Calculated properties

DFT (r2SCAN) run on a-InGaZnO (In:Ga:Zn = 5:1:6), O atom (bonded to 2 In and 1 Zn; 3.22 Å from the defect) at interstitial H (charge -1; as H on metal; nearest metals In at 1.8 Å, Zn at 2.2 Å, Zn at 2.5 Å, Zn at 3.2 Å and In at 3.3 Å) (remark: such values missed their lab check; a learned potential made the glass; usually not the lowest form at this charge) finished: C_Q (e²qQ/h) of ¹⁷O = 3.10 MHz, quadrupolar asymmetry = 0.75